formula & symmetry & case & method & remark & result \\
\hline
Cu2Ti3O8 & C2/m & Sb substituting for Ti (site 1 of 2), 1 in 6 & r²SCAN & not the ground state & total magnetization of the cell 3 Bohr magnetons; largest atomic spin magnetic moment 0.567 Bohr magnetons \\
Cu₄ZnCdSi₂S₄Se₄ & P1, #1 & - & AM05 & doubtful: it includes the strain energy of another functional's geometry & E_form -0.43 eV/atom \\
Y₂ZrP₃ & I4/mmm, #139 & - & r²SCAN & - & lattice parameter a 3.919 Å; lattice parameter c 16.57 Å; D_calc 4.723 g/cm3; mean NN distance 2.718 Å; minimum distance between any two atoms 2.677 Å \\
SbAs3N4O4 & P1 & - & PBEsol & - & reciprocal of the direction-averaged inverse hole effective mass 2.105 mₑ; G_Hill 19.48 GPa; aggregate Young's modulus Y (VRH) 48.88 GPa; ω_max(Γ) of the simulation cell 941.6 cm^-1; mixing energy relative to SbNO and AsNO in the Cc structure 0.609 meV per atom; polycrystalline Poisson's ratio ν (Hill average) 0.255 \\
ordered WSe₀.₅Te₁.₅ & Cm, #8 & nanosheet, layer count 3 & HSE06 & - & computed minimum direct band gap 1.061 eV \\
LaAuO₃ & P2₁/m, #11 & Co-for-Au substitution, site fraction 1/6 & PBEsol & - & total magnetization of the cell 2 Bohr magnetons; largest atomic spin magnetic moment 1.548 Bohr magnetons \\
BaFeNiP₂ & C2, #5 & neutral Ni vacancy, 30-atom cell, μ_i = μ_i(pure element) & PBEsol & - & energy of formation 1.67 eV \\
HfTi₂Te₃ & P6̄2c, #190 & - & HSE06 & - & mixing energy relative to TiTe and HfTe in the P6̄m2 structure 15.90 meV per atom \\
CoCuSn₂ & P6̄m2, #187 & neutral Sn antisite on the Cu site, 32-atom simulation cell & LDA & - & DOS near E_F (about ±0.4 eV) 0.735 states/eV per atom \\
Sc8Co6GaGe & I4/mmm & - & MACE-MPA-0 (machine-learned potential) & - & compression modulus 103 GPa \\
B2 CoFe & Pm-3m & In substituting for Fe, 1 in 16 & PET-OMat-S (machine-learned potential) & - & energy of substitution 0.65 eV \\
ScAl₂Si & I4̄m2, #119 & (1 0 0) facet, t_film = 7.7 Å & PBEsol & - & surface energy σ 1.43 J/m^2 \\